{"formula": "gallium antimonate", "sg": "C2/m", "xc": "PET-OMat-S (machine-learned potential)", "volume [Å³ per atom]": 12.9}
{"formula": "C2H10N2O5", "sg": "P21212", "xc": "r²SCAN+D3(BJ)", "remark": "doubtful", "hole mass (harmonic mean over directions) [m_e]": 4.622}
{"formula": "Ga2Al4P3As3", "sg": "Cm", "xc": "hybrid DFT (HSE06)", "calculated band gap [eV]": 2.01}
{"formula": "Mo4Ru6CoNi", "sg": "Cm", "case": "uniaxial [001] strain of -0.75%", "xc": "hybrid DFT (HSE06)", "density of states within about 0.4 eV of the Fermi level [states/eV per atom]": 0.724}
{"formula": "WNi4Al", "sg": "F-43m", "xc": "MACE-MPA-0 (machine-learned potential)", "volume [Å³ per atom]": 12.0}
{"formula": "double perovskite cesium sodium indium chloride", "xc": "PET-OMat-S (machine-learned potential)", "bulk modulus [GPa]": 18}
{"formula": "Nb2Re7", "sg": "P-3m1", "xc": "rSCAN", "remark": "doubtful: it includes the strain energy of another functional's geometry", "energy of formation [eV per atom]": 0.01}
{"formula": "Ag2CdGeS3Te", "sg": "Cm", "xc": "hybrid DFT (HSE06)", "mean distance from the Ag site to its 4 nearest neighbours [Å]": 2.625}
{"formula": "Zr5Ru4Co", "sg": "P4/mmm", "case": "at 12 GPa", "xc": "DFT-PBEsol", "calculated band gap [eV]": 0.00}
{"formula": "Mo2VReTe8", "sg": "Imm2", "case": "+2% biaxial strain in the (010) plane", "xc": "r²SCAN+rVV10", "remark": "doubtful: the gap is so narrow that the bands may be inverted", "hole mass (harmonic mean over directions) [m_e]": 1.343}
{"formula": "Pb2ZrSnO6", "sg": "Pm", "xc": "DFT (LDA)", "mean electron mass [electron masses]": 0.47}
{"formula": "WTi2Al3", "sg": "Amm2", "case": "-1.2% uniaxial strain along [001]", "xc": "DFT-PBEsol", "volume [Å³ per atom]": 15.4}
{"formula": "Ga5H9", "sg": "I4mm", "xc": "HSE06+D3", "remark": "doubtful: two programs disagree under rev-vdW-DF2", "volume [Å³ per atom]": 17.4}
{"formula": "TiMo2Cu", "sg": "P4mm", "xc": "LAK", "volume [Å³ per atom]": 15.5}
{"formula": "Zr4CoSi4", "sg": "C2/m", "xc": "OFR2", "density of states within about 0.2 eV of the Fermi level [states/eV per atom]": 0.402}
{"formula": "L12 Pd3Sn", "sg": "Pm-3m", "xc": "DFT (LDA)", "shear modulus (Hill average) [GPa]": 69.89, "Young's modulus (Hill average) [GPa]": 187.2, "elastic constant C11 [GPa]": 264.2, "elastic constant C12 [GPa]": 159.6, "elastic constant C44 [GPa]": 84.80, "Poisson's ratio (Hill average)": 0.340}